Simulation summary

CuTi2Sb3 (space group P-4m2); DFT-PBEsol; density of states within about 0.2 eV of the Fermi energy 0.773 states/eV per atom; Hill-averaged shear modulus G_H 58.53 GPa; Hill-averaged Young's modulus 148.3 GPa; stiffness matrix element C11 167.3 GPa; stiffness matrix element C12 89.25 GPa; stiffness matrix element C13 66.07 GPa